According to GGA-PBEsol, the band of the C-C stretch of CH2 bonded to C and Si (mixed with the C-C stretch of CH3 bonded to C; one mode per cell) at the reacting site after the step O-H* + Si(nPr)Cl3 → O-Si(nPr)Cl2* + HCl on amorphous SiO2 with 4.1 OH per nm² (1.5 nm² cell) (remark: not checked against measurements; one small patch, and a learned potential made the glass; the product may have lower forms) has an infrared intensity (per cell, field normal to the surface) of 0.4 km/mol. At the BEEF-vdW on rev-vdW-DF2 geometries level, an ordered monolayer of the aminosilane C15H33NSi (O-H* + R-SiMe2(NMe2) → O-SiMe2R* + HNMe2, R = undec-10-enyl) on hydroxylated α-Al2O3(0001), with 15.3 bridging OH per nm² (2.04 molecules per nm², 2 per cell) (remark: not checked against measurements) shows a reaction energy per molecule (from the uncoated surface and the gas, negative if favourable) of -0.60 eV. According to ωB97X-D3(BJ), the gas-phase TS for protolytic formation of SiHI2OCH(CH3)2 from SiH2I2 and CH3CH(CH3)OH with release of H2 (singlet pathway) has a magnitude of the imaginary frequency of 1390 cm-1, a Si-H distance (additional bond between the two reactants) of 1.88 Å, a Si-H Mayer bond order (additional bond between the two reactants) of 0.19 and a total Hirshfeld charge on the first reactant's atoms of -0.17 e. At the r2SCAN+rVV10 level, MoCl5 adsorbed on fluorinated bixbyite In2O3(111), with 3.4 bridging F per nm² (coverage 0.56 per nm², intact) (remark: at best metastable, as a reacted form is lower in r2SCAN+rVV10; a bond of the surface opens) shows a net Bader charge on the adsorbate of -0.27 e, a vacuum level shift on adsorption of 0.45 eV and a magnitude of the adsorbate's Hirshfeld spin moment of 1.02 μB. At the HSE level, B replacing Si adjacent to an O antisite on the N site in sinoite (Si2N2O) (most favourable atomic arrangement for each defect charge) (remark: not checked against measurements) shows a change in formation energy at a hydrostatic volume change of -1.5% (charge 0) of -87 meV, a change in formation energy at a hydrostatic volume change of +1.5% (charge 0) of 86 meV, a change in formation energy at -2% biaxial strain in the (001) plane (charge 0) of -153 meV, a change in formation energy at +2% biaxial strain in the (001) plane (charge 0) of 124 meV, a change in formation energy at -1% strain under uniaxial stress along [100] (charge 0) of -42 meV and a change in formation energy at +1% strain under uniaxial stress along [100] (charge 0) of 37 meV. At the r2SCAN+rVV10 with HSE06 band edges level, Ir on Cd's site in Mg3CdTe4 (P-43m) (an ordered alloy, in the growth that favours it most, with chemical potentials relative to the elements of 0 eV for Ir and -0.52 eV for Cd) (remark: the defect may not keep this charge in a larger cell; an unsure finite-size correction; not checked against measurements) shows a formation energy with Fermi level at valence band top (charge +3) of 2.16 eV. According to HSE, a vacancy of O next to a vacancy of Si in ZrSiO4 (I41/amd) (charge -3, spin 1/2, about Cs symmetry, nucleus: O with 2 Zr at 1.92 to 2.00 Å, 4.57 Å from the atom with the most spin) has an isotropic ¹⁷O hyperfine coupling a of -2.25 MHz, an axial ¹⁷O hyperfine coupling b (A∥ = a + 2b) of -2.47 MHz, a quadrupole coupling eQVzz/h of ¹⁷O of 1.29 MHz, a field-gradient asymmetry η of 0.01, a net spin on the atom (in its Voronoi cell) of 0.032 electrons and a net p spin on the atom (in its PAW sphere) of 0.009 electrons. At the HSE level, a Ru interstitial in ordered Ga0.75Al0.25P (No. 215) (ordered compound, μ_i set to the pure elements) (remark: a lower state may be missing; a hybrid suits this metal reservoir poorly; not checked against measurements) shows a formation energy with Fermi level at valence band top (charge -2) of 6.51 eV. At the RPBE//r2SCAN+rVV10 level, the removal of one surface atom as GaF3(g) on HF-loaded (4.1 per nm²) GaN(10-10) with one NH2 bound to each top Ga and one H bound to each top N (0.99 nm^2 surface supercell) (remark: not checked against measurements; an upper bound) shows a removal energy (at the easiest site found, with any ligands taken from the surface) of 3.51 eV. At the HISS + one-dimensional multiphonon theory with HSE06 coupling level, Sc on Si's site next to Sc on Si's site in 4H-SiC (P63mc) (on the quasi-cubic site of Si and the quasi-cubic site of Si, net spin 1 μB at charge -1 and 0 μB at charge -2) (remark: the pair isn't bound at some charges; from an extrapolated curve; other routes probably dominate; such values missed their lab check badly, and real capture can be far faster) shows a direct multiphonon capture cross-section at 300 K (hole capture at charge -2) of 8.8e-17 cm². According to optB88-vdW on rev-vdW-DF2 geometries, an ordered monolayer of the thiol C8H18S (R-SH → RS* + H*, R = octyl, H* on a surface anion) on bare β-Ga2O3(010) (4.37 molecules per nm², 3 per cell) (remark: not checked against measurements; the uncoated surface has a lower, rebuilt form) has a reaction energy per molecule (from the uncoated surface and the gas, negative if favourable) of -2.81 eV. According to HSE06 (partly with r2SCAN force constants) + T-matrix, Ge on Mg's site in MgO (Fm-3m) (charge +2) (remark: not checked against measurements; the defect's scattering is probably a little low; a charged defect's resonance can depend on the cell's size) has a lowest resonant phonon-scattering frequency (sharp or broad, from the scattering phase shifts) of 11 THz. According to r2SCAN with a full core hole, an O atom (neighbours Zn at 1.91 Å (which has 4 O), Zn at 1.91 Å (4 O), In at 2.07 Å (6 O)) in In-Ga-Zn oxide (amorphous, 2:1:2 metal atomic ratio) (defect-free, melt-quenched sample 7, broadened by 1 eV, energy scale aligned to the experimental peak of ZnO) (remark: such values missed their lab check; a learned potential made the glass) has an onset of the O K-edge absorption (where the cross-section reaches 0.25 Mb) of 531.42 eV, a centroid of the O K-edge absorption (over 528 to 548 eV) of 538.29 eV, a peak energy of the O K-edge absorption (1st of 2 peaks) of 534.4 eV and a peak energy of the O K-edge absorption (2nd of 2 peaks) of 546.5 eV. At the BEEF-vdW on rescaled rev-vdW-DF2 geometries level, one Ru atom filling a single Ti vacancy 0.8 Å beneath the Si/Ti-terminated (210) facet of TiSi (lattice parameters b < c < a) (remark: the same calculation in rev-vdW-DF2 missed its lab check on pure metals) shows a substitution energy (Ru taken from solid Ru, Ti returned to solid Ti) of 0.64 eV and a segregation energy (from the like site 5.1 Å deep, negative if this site is favored) of -0.60 eV. At the RPBE//rev-vdW-DF2 level, the reaction Ru(Me-amd)2(CO)2* → Ru(Me-amd)(CO)2* + Me-amd* on Ru(10-15) precovered with 5.9 CO per nm² (1.69 nm² cell, Me-amd: N,N'-dimethylacetamidinate) shows an energy of the transition state less that on the clean surface, both relative to the gas of 2.56 eV. According to r2SCAN+rVV10, a C atom (bonded to H and 2 C; one of 5 alike) of intact adsorbed aniline on HfO2(001) (monoclinic, fluorinated, bridging F: 7.6 nm⁻²) (surface coverage 0.95 nm⁻²) (remark: one of several forms of this termination; the surface is metastable, as it has a lower form) has a bond length C-H of 1.08 Å, a bond length C-C of 1.39 Å and a height above the adsorbate-free surface's top heavy atom of 2.5 Å. At the r2SCAN+rVV10 level, the etch step CH3F(g) → CH3 (on 1 Ru) + F (on 1 Ru) (CH3F breaking its C-F bond) on bare RuO2(110) (1.18 nm² cell) (remark: not checked against measurements; r2SCAN+rVV10's magnetism here may be an artefact) shows an adsorption energy before reaction (negative if bound) of -0.93 eV and a reaction energy (from the separated reactants to the product) of -0.97 eV. At the r²SCAN level, Sb on Al's site at the Al core of the 30° Shockley partial in AlSb (F-43m) (Burgers vector 1/6⟨112⟩, line along ⟨110⟩, glide plane (111), core structure: glide set, with its core atoms paired along the line, one defect per 17.5 Å of line) shows a distance from Sb to its nearest atom (in the bulk, charge +1) of 2.91 Å, a Löwdin charge of Sb (in the bulk, charge +1) of 0.20 e and a Hirshfeld moment of Sb (in the bulk, charge +1) of 0.05 μB. According to ωB97M-V with measured sublimation enthalpies, the reaction Ir(acac)(CO)2(g) + 3/2 N2H4(g) → Ir(s) + 3 HCN(g) + 4 CO(g) + 5 H2(g) (acac: acetylacetonate) (remark: this method missed its lab check) has a reaction enthalpy at 298 K of 5.34 eV. According to PBE0-D3(BJ)//ωB97X-D3(BJ), the reactant complex of the gas-phase protolysis Al(CH3CH(CH3)O)(CH3)2 + CH3CH2OH → Al(CH3CH(CH3)O)(CH3CH2O)(CH3) + CH4 (spin multiplicity 1) (remark: not checked against measurements) has an enthalpy at 298 K relative to the separated reactants of -85.2 kJ/mol. According to GGA-PBEsol, the N-terminated rock-salt TaN(111) / C54 TiSi2(001) junction (layers listed bottom to top, 7:3 surface-cell match, strain up to 0.3%, close-packed rows of each crystal rotated 18° from those of the previous one, a < b < c setting) (remark: the same calculation in r2SCAN missed its lab check; an idealized interface; a layer is distorted or partly rebuilt; counted to the lower form of the bare face) has a work of adhesion (between the lower TaN and the upper TiSi2) of 1.83 J/m². At the HSE level, Gd on Al's site in InAlP2 (P-4m2) shows a distance from the Gd atom to its nearest neighbour, P (charge 0) of 2.70 Å and a displacement of the Gd atom from the lattice site (charge 0) of 0.02 Å. At the rev-vdW-DF2 level, SiHI2 on Si-terminated NbSi2(10-12) with a preadsorbed CH3 density of 7.8 × 10¹⁴ cm⁻² (cell cross-section 1.53 nm^2) (remark: this method missed its lab check on clean surfaces; the surface itself rearranges; the layer rearranges into a higher form than its reference, and a lower one may exist; an adsorbate has partly split; may include a further rebuilding of the surface) shows a formation energy (against HI(g), SiH4(g) and H2(g)) of -1.74 eV. At the r2SCAN on HSE06 geometries level, Zn on B's site in BN (F-43m) (charge +1, spin 1, about C3v symmetry, nucleus: B with 4 N at 1.54 to 1.57 Å, 1.54 Å from the atom with the most spin, mean of 6 alike) (remark: in a test radical the isotropic part was over 25% off the all-electron value) shows an isotropic ¹¹B hyperfine coupling a of -6.53 MHz and an axial ¹¹B hyperfine coupling b (A∥ = a + 2b) of 0.69 MHz. According to r2SCAN+rVV10, the band of the symmetric N-H stretch of NH2 bonded to Mo and N (one mode per cell) at the reacting site after the step N2H4 → NHNH2* + H* (N2H4 dissociates at a bond to H) on clean Mo(110) (supercell cross-section 1.1 nm²) (remark: not checked against measurements; the product may have lower forms) has an infrared intensity (per cell, field normal to the surface) of 0.9 km/mol. At the ωB97M-V//PBE0-D3(BJ) level, the gas-phase reaction TiCpCl3 → TiCl3 + Cp (remark: not checked against measurements; unsure, as CCSD(T) disagrees) shows a Gibbs energy of reaction at 700 K and 1 bar of 154 kJ/mol. According to r2SCAN-D4/SMD//B3LYP-D4, water attack on the Si-O linkage in the Si(OSiH3)3-OH cluster (a model of SiO2), assisted by NH4⁺, in aqueous solution (associative pathway, 3 additional explicit waters, etchant concentration 1 mol/L) (remark: this method missed its lab check; in ωB97M-V/SMD it lies below a neighboring minimum, so is no barrier from that side) has a Gibbs energy of the second transition state relative to the separated reactants (Si-O breaks and H transfer, 25 °C) of 71.2 kJ/mol. According to ωB97M-V/SMD//B3LYP-D4, the aqueous oxidation of the Si-Sb bond of SiH2(OH)-SbH2 (a cluster model of antimony-doped silicon) by peracetic acid (3 further explicit waters, etchant at 1 mol/L, an alternative to the lowest path found, multistep oxidation) (remark: this method missed its lab check) has a Gibbs energy barrier at 25 °C (largest rise from the reactants or any minimum reached first) of 91.1 kJ/mol. At the r2SCAN+rVV10 level, a short-circuited Pt(111)/Hf0.5Zr0.5O2(111)/Pt(111) capacitor with the film in the ferroelectric Pca2_1 phase (6 cation planes thick, ordered alloy, fcc Pt strained to fit the film, abrupt single-domain model, polarization counted from cubic fluorite, with 1/2 O added for each outermost cation at its top interface, polarized away from the top interface) (remark: not checked against measurements; an electrode reconstructed; an electrode reconstructed in the reference capacitor; includes any change in the interface's reconstruction) shows an energy change from the stoichiometric interface (relative to O2 at 0 K, uncorrected) of -0.77 eV per O added. At the ωB97M-V//ωB97X-D3(BJ) level, gaseous MnCp(CO)(PF3)⁻ (anion of: carbonyl(cyclopentadienyl)(trifluorophosphine)manganese) shows a ground-state spin multiplicity of 2. According to HSE06 (partly with r2SCAN force constants) + T-matrix and Boltzmann transport, La replacing Zn in ZnInGaO4 (No. 160) (ordered approximant, net defect charge +1 e, 1×10²⁶ defects/m³, e-ph scattering omitted) (remark: the same calculation in r2SCAN missed its lab check on dopants that give free carriers; the defect's scattering is probably a little low; the real, disordered material conducts heat much less well) has a mean phonon-defect scattering rate from the force-constant change alone (0.5 THz) of 0.24 ns⁻¹, a mean phonon-defect scattering rate from the force-constant change alone (1 THz) of 4.7 ns⁻¹, a mean phonon-defect scattering rate from the force-constant change alone (1.5 THz) of 52 ns⁻¹ and a mean phonon-defect scattering rate from the force-constant change alone (2 THz) of 100 ns⁻¹. According to binary-encounter-Bethe (BEB) theory on G0W0 levels//ωB97X-D3(BJ), gaseous (CF3)2CO (name: hexafluoroacetone) (remark: not checked against measurements) has an electron-impact ionization rate coefficient (Maxwellian electrons, kT = 2 eV) of 3e-17 m³/s, an electron-impact ionization rate coefficient (Maxwellian electrons, kT = 3 eV) of 4.6e-16 m³/s, an electron-impact ionization rate coefficient (Maxwellian electrons, kT = 5 eV) of 5.4e-15 m³/s and an electron-impact ionization rate coefficient (Maxwellian electrons, kT = 10 eV) of 4.6e-14 m³/s.